Calculated properties

Task: estimate the transition-state theory on optB88-vdW//r²SCAN+rVV10 result for WF6 adsorbed on clean (100) surface of TiN (lateral cell area 1.16 nm², under 10 Pa of gas) (remark: not checked against measurements).
Answer: log10 of the equilibrium fractional coverage by the intact molecule at 250 °C, ignoring reactions 0.0

Task: estimate the transition-state theory on rev-vdW-DF2//r²SCAN+rVV10 result for RuO4 adsorbed on a full inhibitor layer of methanethiol (bound by MeSH → CH3S* + ½ H2; 6.1 per nm²) on Cu(111) (clean surface) (lateral cell area 1.48 nm², under 10 Pa of gas) (remark: not checked against measurements; the adsorbed precursor is ionized, so this holds only at about one per cell; with estimated vibrations).
Answer: log10 of the equilibrium fractional coverage by the intact molecule at 250 °C, ignoring reactions -4.5

Task: estimate the transition-state theory on rev-vdW-DF2//r²SCAN+rVV10 result for methoxo(methyl)bis(methylcyclopentadienyl)hafnium adsorbed on a full inhibitor layer of acetylacetone (enol) (bound by Hacac + OH* → C5H7O2* + H2O; 3.3 per nm²), less one molecule per cell, on amorphous HfO2 with 6.7 OH per 100 Å² of surface (lateral cell area 1.19 nm², under 10 Pa of gas) (remark: not checked against measurements; one patch of a glass that a learned potential made; with estimated vibrations).
Answer: log10 of the equilibrium fractional coverage by the intact molecule at 250 °C, ignoring reactions -8.5

Q: What does transition-state theory on HSE06-D3(BJ)//r²SCAN+rVV10 give for Ge2H6 adsorbed on methylated a-SiO2 (SiOCH model) with 2.8 Si-CH3 and 1.4 OH per nm² (lateral cell area 1.45 nm², under 10 Pa of gas) (remark: not checked against measurements; one patch of a glass that a learned potential made; the slab may have a lower form)?
A: The log10 of the equilibrium fractional coverage by the intact molecule at 250 °C, ignoring reactions is -6.8.

Q: What does transition-state theory on r²SCAN+rVV10 give for bis(ethylcyclopentadienyl)ruthenium adsorbed on a full inhibitor layer of pyridine (bound by pyridine → pyridine*; 2.5 per nm²), less one molecule per cell, on Ru(0001) (clean surface) (lateral cell area 1.57 nm², under 10 Pa of gas) (remark: not checked against measurements; with estimated vibrations)?
A: The log10 of the equilibrium fractional coverage by the intact molecule at 250 °C, ignoring reactions is -3.0.

Task: estimate the transition-state theory on r²SCAN+rVV10 result for HfCl4 adsorbed on a full inhibitor layer of HCOOH (bound by HCOOH → CHO2* + ½ H2; 7.4 per nm²), less one molecule per cell, on W(110) (clean surface) (lateral cell area 1.48 nm², under 10 Pa of gas) (remark: not checked against measurements; with estimated vibrations).
Answer: log10 of the equilibrium fractional coverage by the intact molecule at 250 °C, ignoring reactions 0.0

Q: What does transition-state theory on rev-vdW-DF2//r²SCAN+rVV10 give for SnCl4 adsorbed on Si(110), with one H on each top Si atom (1.25 nm² cell, gas at 10 Pa) (remark: not checked against measurements)?
A: The log10 of the equilibrium fractional coverage by the intact molecule at 250 °C, ignoring reactions is -9.6.

Q: What does transition-state theory on rev-vdW-DF2//r²SCAN+rVV10 give for H2 adsorbed on OH-terminated amorphous TiO2 (4.1 groups/nm²) bearing Ru(dmbd)(CO)2* formed from Ru(dmbd)(CO)3 by CO elimination (lateral cell area 1.46 nm², under 10 Pa of gas) (remark: not checked against measurements; one patch of a glass that a learned potential made)?
A: The log10 of the equilibrium fractional coverage by the intact molecule at 250 °C, ignoring reactions is -7.4.

Q: What does transition-state theory on r²SCAN+rVV10 give for MoO2Cl2 adsorbed on a full inhibitor layer of acetylacetone (enol) (bound by Hacac + OH* → C5H7O2* + H2O; 3.6 per nm²) on amorphous Al2O3 with 7.2 OH per nm² (1.11 nm² cell, gas at 10 Pa) (remark: not checked against measurements; one patch of a glass that a learned potential made; the slab has a lower form; with estimated vibrations)?
A: The log10 of the equilibrium fractional coverage by the intact molecule at 400 °C, ignoring reactions is -10.2.

Task: estimate the transition-state theory on HSE06-D3(BJ)//r²SCAN+rVV10 result for MoO2Br2 adsorbed on a full inhibitor layer of acetic acid (bound by AcOH + NH2* → C2H3O2* + NH3; 4.3 per nm²), less one molecule per cell, on NH2/NH-terminated amorphous Si3N4 (4.3 NH2/nm², 4.3 NH/nm²) (lateral cell area 1.16 nm², under 10 Pa of gas) (remark: not checked against measurements; one patch of a glass that a learned potential made; the slab has a lower form; with estimated vibrations).
Answer: log10 of the equilibrium fractional coverage by the intact molecule at 400 °C, ignoring reactions -2.6

Q: What does transition-state theory on HSE06-D3(BJ)//r²SCAN+rVV10 give for H2O adsorbed on a full inhibitor layer of (dimethylamino)trimethylsilane (bound by SiMe3(NMe2) + H* → SiC3H9* + C2H7N; 2.7 per nm²) on amorphous MoO3 with 4.1 OH per nm² (a model of molybdenum's native oxide) (1.46 nm² cell, gas at 10 Pa) (remark: r2SCAN+rVV10 missed its lab check on layers' densities and losses; one patch of a glass that a learned potential made)?
A: The log10 of the equilibrium fractional coverage by the intact molecule at 250 °C, ignoring reactions is -9.3.

Task: estimate the transition-state theory on rev-vdW-DF2//r²SCAN+rVV10 result for GaCl3 adsorbed on a full inhibitor layer of (dimethylamino)trimethylsilane (bound by SiMe3(NMe2) → SiC5H14N* + ½ H2; 2.0 per nm²) on Mo(110) (clean surface) (lateral cell area 1.54 nm², under 10 Pa of gas) (remark: not checked against measurements; with estimated vibrations).
Answer: log10 of the equilibrium fractional coverage by the intact molecule at 250 °C, ignoring reactions 0.0

Q: What does transition-state theory on r²SCAN+rVV10 give for H2 adsorbed on a full inhibitor layer of bis(dimethylamino)dimethylsilane (bound by SiMe2(NMe2)2 → SiC6H17N2* + ½ H2; 0.7 per nm²) on bare Co(0001) (1.47 nm² cell, gas at 10 Pa) (remark: this method missed its lab check on layers' densities and losses; includes a rearrangement of the surface)?
A: The log10 of the equilibrium fractional coverage by the intact molecule at 250 °C, ignoring reactions is -9.0.

Q: What does transition-state theory on optB88-vdW//r²SCAN+rVV10 give for bis(ethylcyclopentadienyl)ruthenium adsorbed on a full inhibitor layer of butanal (bound by butanal + H* → C4H9O*; 3.0 per nm²), less one molecule per cell, on hydroxylated ZrO2(-111) in the monoclinic phase, with 4.5 bridging OH/nm² (lateral cell area 1.33 nm², under 10 Pa of gas) (remark: not checked against measurements; with estimated vibrations)?
A: The log10 of the equilibrium fractional coverage by the intact molecule at 250 °C, ignoring reactions is -2.2.

Task: estimate the transition-state theory on r²SCAN+rVV10 result for HfCl4 adsorbed on Cu2O(100) slab with 5.6 bridge-bonded OH per nm² (native Cu oxide model) (lateral cell area 1.43 nm², under 10 Pa of gas) (remark: not checked against measurements).
Answer: log10 of the equilibrium fractional coverage by the intact molecule at 250 °C, ignoring reactions 0.0